Calculations on La6Bi2Sb3Se in C2/m with r2SCAN+rVV10 yield a states at the Fermi level of 0.23 per eV per atom.
Calculations on Ag5Ca4La in P4/mmm with r2SCAN yield a states at the Fermi level of 0.80 per eV per atom.
With r2SCAN+rVV10, we obtain for Ca2PRh in R3m a states at the Fermi level of 0.61 per eV per atom.
Calculations on AlPt6Ti5 in Cmmm with r2SCAN yield a states at the Fermi level of 0.56 per eV per atom.
With r2SCAN+rVV10, we obtain for rhombohedral P a states at the Fermi level of 0.13 per eV per atom.
Calculations on CaGa3Pt in I4mm with r2SCAN yield a states at the Fermi level of 0.37 per eV per atom.
With r2SCAN, we obtain for AlWZr in R-3m a states at the Fermi level of 0.49 per eV per atom.
With r2SCAN, we obtain for B2Ru5TiW2 in P4/mbm a states at the Fermi level of 0.34 per eV per atom.
Calculations on La2NiSn2 in C2/m with r2SCAN yield a states at the Fermi level of 0.57 per eV per atom.
Calculations on Ga4Ir2ScZr in Amm2 with r2SCAN yield a states at the Fermi level of 0.53 per eV per atom.
With r2SCAN, we obtain for Ca3GaPt3 in Cmcm a states at the Fermi level of 0.39 per eV per atom.
Calculations on AlNNiO in P4/nmm with r2SCAN yield a states at the Fermi level of 0.15 per eV per atom.
With r2SCAN, we obtain for L21 MnRh2Si a states at the Fermi level of 0.27 per eV per atom.
Calculations on HfCoP in Pnma with r2SCAN yield a states at the Fermi level of 0.10 per eV per atom.
Calculations on Pd4Ti4Zn in I4/mmm with r2SCAN yield a states at the Fermi level of 0.79 per eV per atom.
With r2SCAN, we obtain for VFe2Ni6 in C2/m a states at the Fermi level of 0.76 per eV per atom.
Calculations on Pd8SSe2 in C2/m with r2SCAN yield a states at the Fermi level of 0.50 per eV per atom.
With r2SCAN, we obtain for InPt4Sc5 in P4/mmm a states at the Fermi level of 0.55 per eV per atom.
Calculations on C4Hf5O in C2/m with r2SCAN yield a states at the Fermi level of 0.22 per eV per atom.
Calculations on AlCa2Ge2 in P4/mbm with r2SCAN yield a states at the Fermi level of 0.41 per eV per atom.
Calculations on Ag2Ca4Pd in R-3m with r2SCAN yield a states at the Fermi level of 0.50 per eV per atom.
With r2SCAN, we obtain for AuFe4 in I4/m a states at the Fermi level of 0.61 per eV per atom.
With r2SCAN, we obtain for Al2Fe15Zr2 in R-3m a states at the Fermi level of 0.65 per eV per atom.
Calculations on GeRu2Zn6 in C2/m with r2SCAN yield a states at the Fermi level of 0.39 per eV per atom.